| compound | system | method | remark | calculated change in the gap between the host-like VBM and CBM on doping [eV] |
|---|---|---|---|---|
| BP:Si (F-43m, N_Si = 6.7×10²⁰ cm⁻³, 1.56% of P sites) | neutral dopants in a periodic supercell, undoped r2SCAN lattice parameters, without SOC | TASK on r2SCAN geometries | the same calculation in HSE06 missed its lab check | -0.070 |